* AuPtHf₂ in P2₁/m, (010) surface plane, 8.7 Å film: DFT (LDA) (remark: doubtful: it includes the strain energy of another functional's geometry) surface energy σ 2.36 J m⁻²
* TlNa₂PO₄ in I4̄2m, (100) surface plane, 8.4 Å film: DFT-HSE06 surface energy σ 0.53 J m⁻²
* CuHgSI in Pna21, (010) surface, 4.2 Å film: HISS (remark: doubtful: it includes the strain energy of another functional's geometry) surface energy σ 0.18 J m⁻²
* ZnPdYb in Pnma, (001) surface plane, 7.8 Å film: PET-OMat-S (machine-learned potential) surface energy σ 1.20 J m⁻²
* IrSbTe in P2₁3, (001) surface plane, 12.8 Å film: DFT-r2SCAN surface energy σ 1.06 J m⁻²
* potassium peroxide in Cmce, (110) surface plane, 9.6 Å film: MACE-MPA-0+D3(BJ) (machine-learned potential) surface energy σ 0.50 J m⁻²
* Ta3Nb2C5 in Immm, (010) surface, 8.9 Å film: DFT-PBEsol surface energy σ 1.79 J m⁻²
* Sc₅Sb₄Te in I4/m, (001) surface plane, 8.7 Å film: DFT-HSE06 (remark: doubtful: it includes the strain energy of another functional's geometry) surface energy σ 0.55 J m⁻²